Computed values

cubic strontium fluoride (Fm-3m), CaF2-type, under uniaxial tensile stress along [110] by r²SCAN → distance between the Sr-F neighbours that the load stretches most (at 12.5% tensile strain) 2.679 Å